DFT results

Compound & Symmetry & Case & Method & Work function [eV] \\
\hline
B20 cobalt monogermanide & P2₁3 & (001) surface plane, 6.8 Å film & PBE & 4.34 \\